Crystal & Space group & Case & Functional & Remark & ¹⁷⁷Hf isotropic hyperfine parameter a_iso [MHz] & b(¹⁷⁷Hf) in A∥ = a + 2b [MHz] \\
\hline
hafnium(IV) oxide & Pca2_1, orthorhombic & Si-for-Hf substitution, charge +1, spin 1/2, about C1 symmetry, nucleus: Hf with 7 O at 2.00 to 2.72 Å, 2.72 Å from the atom with the most spin & DD-PBE0 on HSE06 geometries & the electron may be partly the host's own; the isotropic part lacks core polarization & -4.89 & 0.21 \\